First-principles data

Compound  Case  Theory  Remark  Result
amorphous gallium-zinc oxide (1:2 Ga:Zn)  O atom (neighbours Ga at 1.80 Å (which has 4 O), Zn at 1.91 Å (4 O), Zn at 1.92 Å (4 O)), quenched, defect-free, sample ID 5  r²SCAN  not checked against measurements; a learned potential made the glass  initial-state O 1s core-level binding energy shift relative to the O average in the defect-free film -0.80 eV
amorphous gallium-zinc oxide (5:1 Ga:Zn)  O atom (bonded to 3 Ga; 2.62 Å from the defect) at an O vacancy with one H 2.0 Å away (charge -1; as H on metal; the missing O was bonded to 3 Ga; the metals nearest to the vacant site are Ga at 1.2 Å, Ga at 1.5 Å, Ga at 2.9 Å, Ga at 3.3 Å and Ga at 3.5 Å)  r²SCAN  not checked against measurements; a learned potential made the glass; metals trap two of the electrons; includes a lasting rearrangement of the glass; without the cell's charged background, about 0.2 eV higher per unit of positive charge; with the core hole its sign may differ  initial-state O 1s core-level binding energy shift relative to the O average in the defect-free film 0.00 eV; initial-state ΔBE(O 1s) vs. the same atom without the defect 0.21 eV
amorphous InGaZnO4 of low density (5.24 g/cm³)  O atom (bonded to 2 In and 1 Zn; 2.94 Å from the defect) at an O vacancy holding two H (charge 0; as two H on metals; the missing O was bonded to 1 In, 1 Ga and 1 Zn; nearest metals Ga at 1.7 Å, Zn at 2.0 Å, In at 2.6 Å, Zn at 3.0 Å and In at 3.6 Å)  r²SCAN  not checked against measurements; a learned potential made the glass; includes a lasting rearrangement of the glass; with the core hole its sign may differ  initial-state O 1s core-level binding energy shift relative to the O average in the defect-free film 0.52 eV; initial-state ΔBE(O 1s) vs. the same atom without the defect 0.51 eV
amorphous indium-gallium oxide (1:5 In:Ga)  O atom (bonded to 3 Ga; 2.94 Å from the defect) at an O vacancy (charge 0; the missing O was bonded to 3 Ga; nearest metals Ga at 1.4 Å, Ga at 1.6 Å, Ga at 2.8 Å, Ga at 3.2 Å and Ga at 3.4 Å)  r²SCAN  not checked against measurements; a learned potential made the glass; with the core hole its sign may differ  initial-state O 1s core-level binding energy shift relative to the O average in the defect-free film 0.54 eV; initial-state ΔBE(O 1s) vs. the same atom without the defect 0.04 eV
amorphous InGaZnO_x (In/Ga/Zn molar ratio 5/1/6)  O atom (bonded to 3 In; 2.91 Å from the defect) at an O vacancy (charge +2; the missing O was bonded to 2 In and 2 Zn; nearest metals Zn at 2.1 Å, In at 2.2 Å, In at 2.6 Å, Zn at 2.8 Å and Zn at 3.1 Å)  r²SCAN  not checked against measurements; a learned potential made the glass; without the cell's charged background, about 0.2 eV higher per unit of positive charge; with the core hole its sign may differ  initial-state O 1s core-level binding energy shift relative to the O average in the defect-free film 0.16 eV; initial-state ΔBE(O 1s) vs. the same atom without the defect 0.43 eV
amorphous In-Zn oxide (In:Zn = 2:1)  O atom (bonded to 4 In; 3.16 Å from the defect) at interstitial H (charge -1; as H on metal; nearest metals In at 1.9 Å, In at 2.0 Å, In at 2.2 Å, In at 3.0 Å and Zn at 3.3 Å)  r²SCAN  not checked against measurements; a learned potential made the glass; usually not the lowest form at this charge; includes a lasting rearrangement of the glass; without the cell's charged background, about 0.2 eV higher per unit of positive charge; with the core hole its sign may differ  initial-state O 1s core-level binding energy shift relative to the O average in the defect-free film -0.34 eV; initial-state ΔBE(O 1s) vs. the same atom without the defect 0.14 eV
amorphous InGaZnO_x (In/Ga/Zn molar ratio 1/1/2)  O atom (bonded to 1 In and 2 Ga; 3.12 Å from the defect) at an O vacancy with one H 3.7 Å away (charge -1; as H on metal; the missing O was bonded to 2 Ga and 1 Zn; the metals nearest to the vacant site are Zn at 1.4 Å, In at 1.9 Å, Zn at 2.3 Å, Ga at 3.0 Å and Zn at 3.3 Å)  r²SCAN  not checked against measurements; a learned potential made the glass; metals trap two of the electrons, and in HSE06 such forms are almost never as stable as charge +1; without the cell's charged background, about 0.2 eV higher per unit of positive charge; with the core hole its sign may differ  initial-state O 1s core-level binding energy shift relative to the O average in the defect-free film 0.47 eV; initial-state ΔBE(O 1s) vs. the same atom without the defect 0.01 eV
amorphous indium-zinc oxide (1:5 In:Zn)  O atom (bonded to 1 In and 3 Zn; 3.89 Å from the defect) at interstitial H (charge -1; as a hydroxyl; nearest metals Zn at 2.5 Å, Zn at 2.6 Å, Zn at 2.6 Å, Zn at 2.7 Å and In at 2.7 Å)  r²SCAN  not checked against measurements; a learned potential made the glass; it may ionize in a larger cell; metals trap two of the electrons, and in HSE06 such forms are almost never as stable as charge +1; includes a lasting rearrangement of the glass; without the cell's charged background, about 0.2 eV higher per unit of positive charge; with the core hole its sign may differ  initial-state O 1s core-level binding energy shift relative to the O average in the defect-free film 0.40 eV; initial-state ΔBE(O 1s) vs. the same atom without the defect 0.13 eV
amorphous gallium-zinc oxide (1:1 Ga:Zn)  O atom (bonded to 1 Ga and 3 Zn; 3.74 Å from the defect) at interstitial H (charge -1; as H on metal; nearest metals Zn at 1.6 Å, Zn at 1.8 Å, Ga at 3.1 Å, Ga at 3.1 Å and Zn at 3.3 Å)  r²SCAN  not checked against measurements; a learned potential made the glass; usually not the lowest form at this charge; without the cell's charged background, about 0.2 eV higher per unit of positive charge; with the core hole its sign may differ  initial-state O 1s core-level binding energy shift relative to the O average in the defect-free film -0.27 eV; initial-state ΔBE(O 1s) vs. the same atom without the defect -0.18 eV
amorphous InGaZnO_x (In/Ga/Zn molar ratio 2/3/1)  O atom (bonded to 1 In and 2 Ga; 3.53 Å from the defect) at interstitial H (charge +1; as a hydroxyl; nearest metals Ga at 2.4 Å, Ga at 2.7 Å, Ga at 2.7 Å, Ga at 3.4 Å and In at 3.5 Å)  r²SCAN  not checked against measurements; a learned potential made the glass; without the cell's charged background, about 0.2 eV higher per unit of positive charge; with the core hole its sign may differ  initial-state O 1s core-level binding energy shift relative to the O average in the defect-free film 0.47 eV; initial-state ΔBE(O 1s) vs. the same atom without the defect 0.13 eV
amorphous InGaZnO_x (In/Ga/Zn molar ratio 3/2/1)  O atom (neighbours In at 2.07 Å (which has 6 O), In at 2.16 Å (6 O), In at 2.18 Å (6 O); 2.43 Å from the defect) at an O vacancy holding one H (charge -1; as H on metal; the missing O was bonded to 2 In and 1 Ga; nearest metals Ga at 1.7 Å, In at 1.8 Å, In at 2.2 Å, Ga at 3.1 Å and Ga at 3.4 Å)  r²SCAN  not checked against measurements; a learned potential made the glass; it may ionize in a larger cell; metals trap two of the electrons, and in HSE06 such forms are almost never as stable as charge +1; without the cell's charged background, about 0.2 eV higher per unit of positive charge; with the core hole its sign may differ  initial-state O 1s core-level binding energy shift relative to the O average in the defect-free film -0.66 eV; initial-state ΔBE(O 1s) vs. the same atom without the defect -0.64 eV
amorphous-phase In2O3  O atom (bonded to 4 In; 3.09 Å from the defect) at an O vacancy with one H 3.8 Å away (charge -1; as H on metal; the missing O was bonded to 3 In; the metals nearest to the vacant site are In at 1.8 Å, In at 1.9 Å, In at 2.2 Å, In at 3.5 Å and In at 3.5 Å)  r²SCAN  not checked against measurements; a learned potential made the glass; it may ionize in a larger cell; metals trap two of the electrons, and in HSE06 such forms are almost never as stable as charge +1; without the cell's charged background, about 0.2 eV higher per unit of positive charge; with the core hole its sign may differ  initial-state O 1s core-level binding energy shift relative to the O average in the defect-free film 0.21 eV; initial-state ΔBE(O 1s) vs. the same atom without the defect 0.14 eV
amorphous indium-gallium oxide (3:1 In:Ga)  O atom (bonded to 2 In and 1 Ga; 3.13 Å from the defect) at interstitial H (charge -1; as H on metal; nearest metals In at 1.7 Å, In at 2.1 Å, In at 2.9 Å, Ga at 3.0 Å and In at 3.6 Å)  r²SCAN  not checked against measurements; a learned potential made the glass; usually not the lowest form at this charge; includes a lasting rearrangement of the glass; without the cell's charged background, about 0.2 eV higher per unit of positive charge; with the core hole its sign may differ  initial-state O 1s core-level binding energy shift relative to the O average in the defect-free film -0.34 eV; initial-state ΔBE(O 1s) vs. the same atom without the defect 0.25 eV
amorphous InGaZnO_x (In/Ga/Zn molar ratio 3/1/1)  O atom (bonded to 3 In; to 3 In and 1 Ga without the defect; 1.93 Å from the defect) at an O vacancy (charge +2; the missing O was bonded to 2 In and 1 Ga; nearest metals Ga at 2.1 Å, In at 2.2 Å, In at 2.3 Å, In at 3.1 Å and Zn at 3.4 Å)  r²SCAN  not checked against measurements; a learned potential made the glass; without the cell's charged background, about 0.2 eV higher per unit of positive charge; with the core hole its sign may differ  initial-state O 1s core-level binding energy shift relative to the O average in the defect-free film -0.20 eV; initial-state ΔBE(O 1s) vs. the same atom without the defect -0.21 eV
amorphous gallium-zinc oxide (1:5 Ga:Zn)  O atom (of a hydroxyl; neighbours Zn at 2.16 Å (which has 4 O), Zn at 2.19 Å (4 O), Zn at 2.19 Å (4 O); H at 0.974 Å; 0.97 Å from the defect) at interstitial H (charge -1; as a hydroxyl; nearest metals Zn at 2.3 Å, Zn at 2.5 Å, Zn at 2.8 Å, Zn at 3.0 Å and Zn at 3.4 Å)  r²SCAN  not checked against measurements; a learned potential made the glass; metals trap two of the electrons, and in HSE06 such forms are almost never as stable as charge +1; includes a lasting rearrangement of the glass; without the cell's charged background, about 0.2 eV higher per unit of positive charge; with the core hole its sign may differ  initial-state O 1s core-level binding energy shift relative to the O average in the defect-free film 0.47 eV; initial-state ΔBE(O 1s) vs. the same atom without the defect 0.93 eV
amorphous InGaZnO_x (In/Ga/Zn molar ratio 4/1/1)  O atom (bonded to 4 In; 3.15 Å from the defect) at interstitial H (charge -1; as a hydroxyl; nearest metals Zn at 2.3 Å, In at 2.6 Å, In at 2.6 Å, Zn at 2.9 Å and In at 3.0 Å)  r²SCAN  not checked against measurements; a learned potential made the glass; it may ionize in a larger cell; metals trap two of the electrons, and in HSE06 such forms are almost never as stable as charge +1; without the cell's charged background, about 0.2 eV higher per unit of positive charge; with the core hole its sign may differ  initial-state O 1s core-level binding energy shift relative to the O average in the defect-free film 0.09 eV; initial-state ΔBE(O 1s) vs. the same atom without the defect -0.01 eV
amorphous InGaZnO_x (In/Ga/Zn molar ratio 1/3/6)  O atom (bonded to 4 Zn; to 5 Zn without the defect; 3.06 Å from the defect) at an O vacancy holding one H (charge +1; as H on metal; the missing O was bonded to 1 Ga and 3 Zn; nearest metals Zn at 1.7 Å, Zn at 2.1 Å, Ga at 2.7 Å, Zn at 2.7 Å and Ga at 3.5 Å)  r²SCAN  not checked against measurements; a learned potential made the glass; without the cell's charged background, about 0.2 eV higher per unit of positive charge; with the core hole its sign may differ  initial-state O 1s core-level binding energy shift relative to the O average in the defect-free film -0.49 eV; initial-state ΔBE(O 1s) vs. the same atom without the defect -0.33 eV
amorphous indium-gallium oxide (2:1 In:Ga)  O atom (bonded to 3 In; 3.12 Å from the defect) at an O vacancy (charge +2; the missing O was bonded to 2 In and 1 Ga; nearest metals Ga at 2.6 Å, In at 2.6 Å, In at 2.8 Å, In at 3.2 Å and In at 3.4 Å)  r²SCAN  not checked against measurements; a learned potential made the glass; includes a lasting rearrangement of the glass; without the cell's charged background, about 0.2 eV higher per unit of positive charge; with the core hole its sign may differ  initial-state O 1s core-level binding energy shift relative to the O average in the defect-free film -0.01 eV; initial-state ΔBE(O 1s) vs. the same atom without the defect 0.29 eV
amorphous InGaZnO_x (In/Ga/Zn molar ratio 2/1/2)  O atom (bonded to 1 In and 2 Ga; 3.19 Å from the defect) at an O vacancy (charge +2; the missing O was bonded to 2 In and 1 Ga; nearest metals Ga at 2.0 Å, In at 2.4 Å, In at 2.4 Å, Zn at 3.1 Å and Ga at 3.3 Å)  r²SCAN  not checked against measurements; a learned potential made the glass; without the cell's charged background, about 0.2 eV higher per unit of positive charge; with the core hole its sign may differ  initial-state O 1s core-level binding energy shift relative to the O average in the defect-free film 0.70 eV; initial-state ΔBE(O 1s) vs. the same atom without the defect 0.28 eV
amorphous indium-zinc oxide (1:2 In:Zn)  O atom (neighbours Zn at 1.94 Å (which has 5 O), Zn at 1.97 Å (4 O), Zn at 1.97 Å (5 O), Zn at 2.02 Å (4 O); 2.39 Å from the defect) at interstitial H (charge -1; as H on metal; nearest metals Zn at 1.7 Å, Zn at 1.7 Å, Zn at 2.6 Å, Zn at 2.7 Å and Zn at 2.9 Å)  r²SCAN  not checked against measurements; a learned potential made the glass; usually not the lowest form at this charge; includes a lasting rearrangement of the glass; without the cell's charged background, about 0.2 eV higher per unit of positive charge; with the core hole its sign may differ  initial-state O 1s core-level binding energy shift relative to the O average in the defect-free film -0.59 eV; initial-state ΔBE(O 1s) vs. the same atom without the defect -0.57 eV
amorphous InGaZnO_x (In/Ga/Zn molar ratio 2/1/3)  O atom (bonded to 3 In and 1 Zn; 3.15 Å from the defect) at an O vacancy holding two H (charge +2; as one H on metal and a hydroxyl; the missing O was bonded to 3 In and 1 Zn; nearest metals In at 2.0 Å, Zn at 2.3 Å, In at 2.4 Å, In at 2.8 Å and Zn at 2.8 Å)  r²SCAN  not checked against measurements; a learned potential made the glass; without the cell's charged background, about 0.2 eV higher per unit of positive charge; with the core hole its sign may differ  initial-state O 1s core-level binding energy shift relative to the O average in the defect-free film 0.28 eV; initial-state ΔBE(O 1s) vs. the same atom without the defect -0.01 eV
amorphous In-Zn oxide (In:Zn = 1:3)  O atom (neighbours Zn at 2.01 Å (which has 4 O), Zn at 2.05 Å (4 O), Zn at 2.06 Å (4 O), In at 2.18 Å (5 O)), defect-free, quenched sample 5  r²SCAN  not checked against measurements; a learned potential made the glass  initial-state O 1s core-level binding energy shift relative to the O average in the defect-free film 0.24 eV
amorphous indium-gallium oxide (1:2 In:Ga)  O atom (bonded to 3 In and 1 Ga; 3.40 Å from the defect) at an O vacancy (charge 0; the missing O was bonded to 2 In and 1 Ga; nearest metals In at 1.8 Å, Ga at 1.8 Å, In at 2.5 Å, Ga at 3.6 Å and Ga at 3.6 Å)  r²SCAN  not checked against measurements; a learned potential made the glass; with the core hole its sign may differ  initial-state O 1s core-level binding energy shift relative to the O average in the defect-free film 0.15 eV; initial-state ΔBE(O 1s) vs. the same atom without the defect 0.02 eV
amorphous InGaZnO_x (In/Ga/Zn molar ratio 5/1/3)  O atom (bonded to 4 In; 3.68 Å from the defect) at interstitial H (charge +1; as a hydroxyl; nearest metals In at 2.5 Å, Ga at 2.5 Å, Zn at 2.9 Å, In at 2.9 Å and In at 3.1 Å)  r²SCAN  not checked against measurements; a learned potential made the glass; includes a lasting rearrangement of the glass; without the cell's charged background, about 0.2 eV higher per unit of positive charge; with the core hole its sign may differ  initial-state O 1s core-level binding energy shift relative to the O average in the defect-free film 0.08 eV; initial-state ΔBE(O 1s) vs. the same atom without the defect -0.12 eV